Computed values

According to r2SCAN+rVV10, KInSe₂ (space group C2/c) has a bulk elastic modulus of 23 GPa.

At the r2SCAN+DMFT at 600 K with a fixed double counting, paramagnetic level, Nb₆Mn₆Ge₄BAs (space group P-62m) (double counting: fixed, bands: r2scan, kelvin: 600) shows a PM-state E_gap (DMFT) of 0.0 eV, a DMFT long-time local moment along one axis in the paramagnetic state, maximum over sites of 0.89 Bohr magnetons and a max. local √⟨m_z²⟩ (DMFT) of 2.21 Bohr magnetons.